Computed values

Task: estimate the transition-state theory on rev-vdW-DF2//r2SCAN+rVV10 result for tricarbonyl(2,3-dimethylbutadiene)ruthenium adsorbed on hydroxylated monoclinic HfO2(-111), with 2.3 terminal OH and 2.3 bridging OH per nm² (1.31 nm² cell) (remark: not checked against measurements).
Answer: Arrhenius E_des for intact molecular desorption at 250 °C 0.69 eV, 150 °C rate constant for desorption as the intact molecule, as log10(k/s⁻¹) 10.6 and 250 °C rate constant for desorption as the intact molecule, as log10(k/s⁻¹) 12.2

Q: What does transition-state theory on rev-vdW-DF2//r2SCAN+rVV10 give for HfCl4 adsorbed on a full inhibitor layer of butylphosphonic acid (bound by BuPO3H2 → PC4H10O3* + H*; 2.8 per nm²) on wurtzite-type CoO(0001) surface with a bridging OH coverage of 5.7 nm⁻² (model of the native oxide of Co) (slab cell with a surface area of 1.40 nm²) (remark: not checked against measurements; it binds more strongly between the inhibitors; this method nearly closes the oxide's gap; with estimated vibrations)?
A: The Arrhenius E_des for intact molecular desorption at 250 °C is 1.33 eV, the 150 °C rate constant for desorption as the intact molecule, as log10(k/s⁻¹) is 2.6, the 250 °C rate constant for desorption as the intact molecule, as log10(k/s⁻¹) is 5.6 and the 350 °C rate constant for desorption as the intact molecule, as log10(k/s⁻¹) is 7.7.

Task: estimate the transition-state theory on optB88-vdW//r2SCAN+rVV10 result for (cyclopentadienyl)tris(dimethylamido)hafnium adsorbed on molybdenum (110) surface with an ordered (2×1) oxygen adlayer in three-fold hollows at half-monolayer coverage (slab cell with a surface area of 1.12 nm²) (remark: not checked against measurements; crowded by its periodic images).
Answer: Arrhenius E_des for intact molecular desorption at 250 °C 1.57 eV, 150 °C rate constant for desorption as the intact molecule, as log10(k/s⁻¹) 4.3, 250 °C rate constant for desorption as the intact molecule, as log10(k/s⁻¹) 7.9, 350 °C rate constant for desorption as the intact molecule, as log10(k/s⁻¹) 10.3 and 450 °C rate constant for desorption as the intact molecule, as log10(k/s⁻¹) 12.0

Task: estimate the transition-state theory on rev-vdW-DF2//r2SCAN+rVV10 result for WOCl4 adsorbed on a full inhibitor layer of butanethiol (bound by BuSH → C4H9S* + ½ H2; 6.1 per nm²), less one molecule per cell, on clean (110) facet of W (slab cell with a surface area of 1.48 nm²) (remark: not checked against measurements; it binds more strongly between the inhibitors; the adsorbed precursor is ionized, so this holds only at about one per cell; the reference layer relaxed to a lower form; with estimated vibrations).
Answer: Arrhenius E_des for intact molecular desorption at 400 °C 1.32 eV, 250 °C rate constant for desorption as the intact molecule, as log10(k/s⁻¹) 4.0, 400 °C rate constant for desorption as the intact molecule, as log10(k/s⁻¹) 6.8 and 550 °C rate constant for desorption as the intact molecule, as log10(k/s⁻¹) 8.6

Task: estimate the transition-state theory on optB88-vdW//r2SCAN+rVV10 result for MoCl5 adsorbed on a full inhibitor layer of (dimethylamino)trimethylsilane (bound by SiMe3(NMe2) → SiC5H14N* + ½ H2; 1.9 per nm²), less one molecule per cell, on bare cubic TaN(100), distorted (1.54 nm² cell) (remark: not checked against measurements; its electronic state is in doubt; the ideal slab's distortion is peculiar to this cell; with estimated vibrations).
Answer: Arrhenius E_des for intact molecular desorption at 400 °C 6.96 eV, 250 °C rate constant for desorption as the intact molecule, as log10(k/s⁻¹) -47.5, 400 °C rate constant for desorption as the intact molecule, as log10(k/s⁻¹) -32.5 and 550 °C rate constant for desorption as the intact molecule, as log10(k/s⁻¹) -23.0

Task: estimate the transition-state theory on optB88-vdW//r2SCAN+rVV10 result for H2O adsorbed on a full inhibitor layer of trimethylamine (bound by NMe3 → C3H8N* + ½ H2; 3.2 per nm²) on clean (0001) facet of Ru (slab cell with a surface area of 1.57 nm²) (remark: r2SCAN+rVV10 missed its lab check on layers' densities and losses; includes a rearrangement of the surface).
Answer: Arrhenius E_des for intact molecular desorption at 250 °C 0.45 eV, 150 °C rate constant for desorption as the intact molecule, as log10(k/s⁻¹) 9.5, 250 °C rate constant for desorption as the intact molecule, as log10(k/s⁻¹) 10.5, 350 °C rate constant for desorption as the intact molecule, as log10(k/s⁻¹) 11.2 and 450 °C rate constant for desorption as the intact molecule, as log10(k/s⁻¹) 11.7

Task: estimate the transition-state theory on optB88-vdW//r2SCAN+rVV10 result for tricarbonyl(trimethylenemethane)ruthenium adsorbed on a full inhibitor layer of butylphosphonic acid (bound by BuPO3H2 + OH* → PC4H10O3* + H2O; 3.8 per nm²) on amorphous-like RuO2 layer on Ru(0001) with 3.8 surface OH per nm² (modelling Ru's native oxide) (slab cell with a surface area of 1.57 nm²) (remark: not checked against measurements; its electronic state is in doubt; one patch of a glass that a learned potential made; with estimated vibrations).
Answer: Arrhenius E_des for intact molecular desorption at 250 °C 0.76 eV, 150 °C rate constant for desorption as the intact molecule, as log10(k/s⁻¹) 8.5, 250 °C rate constant for desorption as the intact molecule, as log10(k/s⁻¹) 10.2 and 350 °C rate constant for desorption as the intact molecule, as log10(k/s⁻¹) 11.4

Q: What does transition-state theory on optB88-vdW//r2SCAN+rVV10 give for Mo(CO)6 adsorbed on a full inhibitor layer of butylphosphonic acid (bound by BuPO3H2 → PC4H10O3* + ½ H2; 5.6 per nm²), less one molecule per cell, on TiN (100), bare (slab cell with a surface area of 1.78 nm²) (remark: not checked against measurements; its electronic state is in doubt; with estimated vibrations)?
A: The Arrhenius E_des for intact molecular desorption at 250 °C is 0.62 eV, the 150 °C rate constant for desorption as the intact molecule, as log10(k/s⁻¹) is 9.0, the 250 °C rate constant for desorption as the intact molecule, as log10(k/s⁻¹) is 10.5 and the 350 °C rate constant for desorption as the intact molecule, as log10(k/s⁻¹) is 11.4.

Task: estimate the transition-state theory on r2SCAN+rVV10 result for tricarbonyl(2,3-dimethylbutadiene)ruthenium adsorbed on bare TiC(100) (1.21 nm² cell) (remark: not checked against measurements).
Answer: Arrhenius E_des for intact molecular desorption at 250 °C 2.03 eV, base-10 logarithm of the Arrhenius A factor for non-dissociative desorption in s⁻¹ at 250 °C 21.3, 150 °C rate constant for desorption as the intact molecule, as log10(k/s⁻¹) -2.8, 250 °C rate constant for desorption as the intact molecule, as log10(k/s⁻¹) 1.8, 350 °C rate constant for desorption as the intact molecule, as log10(k/s⁻¹) 4.9 and 450 °C rate constant for desorption as the intact molecule, as log10(k/s⁻¹) 7.2

Q: What does transition-state theory on rev-vdW-DF2//r2SCAN+rVV10 give for dimethylbis(methylcyclopentadienyl)hafnium adsorbed on clean (111) facet of Cu (slab cell with a surface area of 1.48 nm²) (remark: this method missed its lab check on desorption)?
A: The Arrhenius E_des for intact molecular desorption at 250 °C is 0.79 eV, the 150 °C rate constant for desorption as the intact molecule, as log10(k/s⁻¹) is 7.6, the 250 °C rate constant for desorption as the intact molecule, as log10(k/s⁻¹) is 9.4, the 350 °C rate constant for desorption as the intact molecule, as log10(k/s⁻¹) is 10.6 and the 450 °C rate constant for desorption as the intact molecule, as log10(k/s⁻¹) is 11.5.

Q: What does transition-state theory on r2SCAN+rVV10 give for H2 adsorbed on a full inhibitor layer of bis(dimethylamino)dimethylsilane (bound by SiMe2(NMe2)2 + H* → SiC4H12N* + C2H7N; 2.0 per nm²) on amorphous MoO3 with 4.1 OH per nm² (a model of molybdenum's native oxide) (1.46 nm² cell) (remark: this method missed its lab check on layers' densities and losses; one patch of a glass that a learned potential made)?
A: The Arrhenius E_des for intact molecular desorption at 250 °C is 0.05 eV, the base-10 logarithm of the Arrhenius A factor for non-dissociative desorption in s⁻¹ at 250 °C is 13.2, the 150 °C rate constant for desorption as the intact molecule, as log10(k/s⁻¹) is 12.6, the 250 °C rate constant for desorption as the intact molecule, as log10(k/s⁻¹) is 12.7, the 350 °C rate constant for desorption as the intact molecule, as log10(k/s⁻¹) is 12.8 and the 450 °C rate constant for desorption as the intact molecule, as log10(k/s⁻¹) is 12.8.

Q: What does transition-state theory on r2SCAN+rVV10 give for HfCl4 adsorbed on a full inhibitor layer of (dimethylamino)trimethylsilane (bound by SiMe3(NMe2) + H* → SiC3H9* + C2H7N; 3.3 per nm²), less one molecule per cell, on Si0.5Ge0.5(100), with OH on each dimer's Si and H on its Ge, on alternate sides of the row (1.22 nm² cell) (remark: not checked against measurements; one random arrangement of the alloy; with estimated vibrations)?
A: The Arrhenius E_des for intact molecular desorption at 250 °C is 1.10 eV, the base-10 logarithm of the Arrhenius A factor for non-dissociative desorption in s⁻¹ at 250 °C is 17.9, the 150 °C rate constant for desorption as the intact molecule, as log10(k/s⁻¹) is 4.8, the 250 °C rate constant for desorption as the intact molecule, as log10(k/s⁻¹) is 7.3 and the 350 °C rate constant for desorption as the intact molecule, as log10(k/s⁻¹) is 9.0.

Task: estimate the transition-state theory on HSE06-D3(BJ)//r2SCAN+rVV10 result for bis(N,N'-diisopropylacetamidinato)cobalt adsorbed on amorphous SiO2 with 4.1 OH/nm² (slab cell with a surface area of 1.45 nm²) (remark: not checked against measurements; one patch of a glass that a learned potential made; the slab has a lower form).
Answer: Arrhenius E_des for intact molecular desorption at 250 °C 1.42 eV, 150 °C rate constant for desorption as the intact molecule, as log10(k/s⁻¹) 4.1, 250 °C rate constant for desorption as the intact molecule, as log10(k/s⁻¹) 7.4, 350 °C rate constant for desorption as the intact molecule, as log10(k/s⁻¹) 9.6 and 450 °C rate constant for desorption as the intact molecule, as log10(k/s⁻¹) 11.1

Q: What does transition-state theory on ωB97M-V//r2SCAN+rVV10 give for tricarbonyl(trimethylenemethane)ruthenium adsorbed on La2O3(0001) (hexagonal, hydroxylated, 10.0 OH/nm²) (slab cell with a surface area of 1.20 nm²) (remark: not checked against measurements; includes a rearrangement of the surface; the slab has a lower form; the surface has many forms, and lower ones may exist)?
A: The Arrhenius E_des for intact molecular desorption at 250 °C is 0.64 eV, the 150 °C rate constant for desorption as the intact molecule, as log10(k/s⁻¹) is 9.5, the 250 °C rate constant for desorption as the intact molecule, as log10(k/s⁻¹) is 10.9, the 350 °C rate constant for desorption as the intact molecule, as log10(k/s⁻¹) is 11.9 and the 450 °C rate constant for desorption as the intact molecule, as log10(k/s⁻¹) is 12.6.

Q: What does transition-state theory on r2SCAN+rVV10 give for bis(1-dimethylamino-2-propoxo)nickel adsorbed on amorphous Si3N4 with 4.3 NH2 and 4.3 NH per nm² (2.33 nm² cell) (remark: not checked against measurements; a lower, reacted state exists; one patch of a glass that a learned potential made; the slab has a lower form)?
A: The Arrhenius E_des for intact molecular desorption at 250 °C is 1.08 eV, the base-10 logarithm of the Arrhenius A factor for non-dissociative desorption in s⁻¹ at 250 °C is 18.7, the 150 °C rate constant for desorption as the intact molecule, as log10(k/s⁻¹) is 5.8, the 250 °C rate constant for desorption as the intact molecule, as log10(k/s⁻¹) is 8.3, the 350 °C rate constant for desorption as the intact molecule, as log10(k/s⁻¹) is 9.9 and the 450 °C rate constant for desorption as the intact molecule, as log10(k/s⁻¹) is 11.1.

Q: What does transition-state theory on HSE06-D3(BJ)//r2SCAN+rVV10 give for tetrakis(tert-butoxo)hafnium adsorbed on pristine amorphous Al2O3 (slab cell with a surface area of 1.11 nm²) (remark: not checked against measurements; crowded by its periodic images; one patch of a glass that a learned potential made)?
A: The Arrhenius E_des for intact molecular desorption at 250 °C is 3.87 eV, the 150 °C rate constant for desorption as the intact molecule, as log10(k/s⁻¹) is -22.9, the 250 °C rate constant for desorption as the intact molecule, as log10(k/s⁻¹) is -14.0, the 350 °C rate constant for desorption as the intact molecule, as log10(k/s⁻¹) is -8.0 and the 450 °C rate constant for desorption as the intact molecule, as log10(k/s⁻¹) is -3.7.

Q: What does transition-state theory on r2SCAN+rVV10 give for tricarbonyl(trimethylenemethane)ruthenium adsorbed on a full inhibitor layer of (dimethylamino)trimethylsilane (bound by SiMe3(NMe2) → SiC5H14N* + ½ H2; 1.9 per nm²) on bare Ir(111) (1.59 nm² cell) (remark: not checked against measurements; it binds more strongly between the inhibitors; rates may be too high at low temperature; with estimated vibrations)?
A: The Arrhenius E_des for intact molecular desorption at 250 °C is 0.57 eV, the base-10 logarithm of the Arrhenius A factor for non-dissociative desorption in s⁻¹ at 250 °C is 17.6, the 150 °C rate constant for desorption as the intact molecule, as log10(k/s⁻¹) is 10.8, the 250 °C rate constant for desorption as the intact molecule, as log10(k/s⁻¹) is 12.1 and the 350 °C rate constant for desorption as the intact molecule, as log10(k/s⁻¹) is 12.9.

Q: What does transition-state theory on r2SCAN+rVV10 give for H2O adsorbed on a full inhibitor layer of acetylacetone (enol) (bound by Hacac → C5H7O2* + ½ H2; 2.4 per nm²) on clean (111) facet of Pt (slab cell with a surface area of 1.67 nm²) (remark: this method missed its lab check on layers' densities and losses)?
A: The Arrhenius E_des for intact molecular desorption at 250 °C is 0.36 eV, the base-10 logarithm of the Arrhenius A factor for non-dissociative desorption in s⁻¹ at 250 °C is 15.4, the 150 °C rate constant for desorption as the intact molecule, as log10(k/s⁻¹) is 11.2, the 250 °C rate constant for desorption as the intact molecule, as log10(k/s⁻¹) is 12.0, the 350 °C rate constant for desorption as the intact molecule, as log10(k/s⁻¹) is 12.5 and the 450 °C rate constant for desorption as the intact molecule, as log10(k/s⁻¹) is 12.9.

Task: estimate the transition-state theory on r2SCAN+rVV10 result for Co(CO)3(NO) adsorbed on clean (0001) facet of Co (slab cell with a surface area of 0.84 nm²).
Answer: Arrhenius E_des for intact molecular desorption at 250 °C 2.66 eV, base-10 logarithm of the Arrhenius A factor for non-dissociative desorption in s⁻¹ at 250 °C 18.6, 150 °C rate constant for desorption as the intact molecule, as log10(k/s⁻¹) -13.1, 250 °C rate constant for desorption as the intact molecule, as log10(k/s⁻¹) -7.0, 350 °C rate constant for desorption as the intact molecule, as log10(k/s⁻¹) -2.9 and 450 °C rate constant for desorption as the intact molecule, as log10(k/s⁻¹) 0.0